DFT results

| compound | space group | functional | result |
|---|---|---|---|
| Ca2Co2SiC | Immm | r2SCAN meta-GGA | imaginary part of the interband dielectric function at 3 eV 8.2; imaginary part of the interband dielectric function at 5 eV 4.3 |
| CaAg4Au | F-43m | r2SCAN meta-GGA | imaginary part of the interband dielectric function at 0.5 eV 38; imaginary part of the interband dielectric function at 0.75 eV 43; imaginary part of the interband dielectric function at 1 eV 42; imaginary part of the interband dielectric function at 1.25 eV 28; imaginary part of the interband dielectric function at 1.5 eV 19; imaginary part of the interband dielectric function at 2 eV 9.0 |